1. cubic BN, nitrogen-site oxygen adjacent to nitrogen-site oxygen, defect charge of 0: DFT-r2SCAN (remark: such values missed their lab check, which had only other elements) initial-state B 1s BE shift vs. pristine bulk (one atom, 1.7 Å from defect center) -1.02 eV, initial-state E_B(defective) − E_B(pristine) for B 1s, averaged over 2 atoms 1.8 Å from the defect center 0.71 eV, initial-state E_B(defective) − E_B(pristine) for B 1s, averaged over 2 atoms 2.1 Å from the defect center 0.54 eV, initial-state B 1s BE shift vs. pristine bulk (one atom, 2.6 Å from defect center) 0.65 eV, initial-state B 1s BE shift vs. pristine bulk (one atom, 3.1 Å from defect center) -1.57 eV